Simulation summary

orthorhombic HfRuGa2 (Cmcm), fixed HfCoGa2 cell | r2SCAN | mean distance to the nearest neighbour: 2.530 Å | mean distance from the Ru site to its 9 nearest neighbours: 2.579 Å
tetragonal Ta4Ru2NiPdSn4 (I-4) | HSEsol | theoretical smallest direct gap: 1.216 eV